Simulation summary

We ran HSE06 on the complex formed by hafnium-site titanium and a vacant oxygen site in ferroelectric orthorhombic hafnium oxide (charge -1, spin 1/2, on the O site with 4 Hf at a mean 2.18 Å, about C1 symmetry, nucleus: O with 1 Ti at 2.09 Å and 3 Hf at 2.15 to 2.27 Å, 2.09 Å from the atom with the most spin) (remark: the electron may be partly the host's own; the sign means little, as η is near 1) and found that its ¹⁷O quadrupolar coupling constant C_Q is 0.92 MHz and its EFG asymmetry parameter η is 0.93.

We ran r²SCAN on HSE06 geometries on the complex formed by aluminum-site hafnium and aluminum-site lanthanum in alpha-alumina (charge +2, spin 1/2, about C1 symmetry, nucleus: O with 4 Al at 1.83 to 1.97 Å, 2.73 Å from the atom with the most spin) and found that its ¹⁷O quadrupolar coupling constant C_Q is 1.97 MHz and its net unpaired spin inside the atomic Voronoi polyhedron is 0.032 electrons.